Computed values

DFT (PBEsol) predicts that Pb5S2SeTe2 (#107) (+3% biaxial (110) strain at constant perpendicular cell length) has a calculated direct gap Eg,dir of 0.709 eV.
GW (G0W0 from HSE06) predicts that HgZn4SSe4 (#119) has a calculated direct gap Eg,dir of 2.028 eV.